DFT results

Calculations on the Ag2Zn2F7 (110) surface (Fd-3m, No. 227) (outermost layer half a plane of F, subsurface half a plane of AgZn, half a plane of F and AgZnF3) with r2SCAN meta-GGA yield a vacuum work function of 7.1 eV.
With r2SCAN meta-GGA, we obtain for the A15 V3Pt (110) surface (Pm-3n, No. 223) (outermost layer V, subsurface Pt) a vacuum work function of 3.9 eV.
With r2SCAN meta-GGA, we obtain for the LuB2C2 (100) surface (P4/mbm, No. 127) (outermost layer Lu, subsurface B) a vacuum work function of 3.1 eV.
With r2SCAN meta-GGA, we obtain for the UFe2Si2 (001) surface (I4/mmm, No. 139) (outermost layer Si, subsurface 2 Fe) a vacuum work function of 4.7 eV.
Calculations on the Mg3Ru2 (111) surface (P4_132, No. 213) (outermost layer 3 Mg, subsurface 3 Mg and 3 Mg) with r2SCAN meta-GGA yield a vacuum work function of 3.5 eV.
With r2SCAN meta-GGA, we obtain for the Ta2NbMoB4 (102) surface (Amm2, No. 38) (outermost layer Nb, subsurface 2 B) a vacuum work function of 4.3 eV.
With r2SCAN meta-GGA, we obtain for the Pd5CdP (101) surface (P4/mmm, No. 123) (outermost layer Pd, subsurface Pd and CdP) a vacuum work function of 4.5 eV.
Calculations on the (001) surface of VCoP (Pnma) (ending in V over P) with r2SCAN meta-GGA yield a vacuum work function of 4.1 eV.
Calculations on the Sc6S5 (001) surface (C2/m, No. 12) (outermost layer 2 S, subsurface 3 Sc) with r2SCAN meta-GGA yield a vacuum work function of 5.0 eV.
With r2SCAN meta-GGA, we obtain for the HfTi2Pt4Sb4 (101) surface (I-42m, No. 121) (outermost layer half a plane of Sb, subsurface Pt) a vacuum work function of 4.5 eV.
Calculations on the CoNi7 (10-11) surface (P-6m2, No. 187) (outermost layer 2 Ni, subsurface CoNi) with r2SCAN meta-GGA yield a vacuum work function of 4.5 eV.
Calculations on the DyNiP (10-10) surface (P6_3/mmc, No. 194) (outermost layer 0.5 Dy (out of 2 Dy), subsurface Ni (out of NiP), P (out of NiP), 1.5 Dy (out of 2 Dy) and NiP) with r2SCAN meta-GGA yield a vacuum work function of 2.9 eV.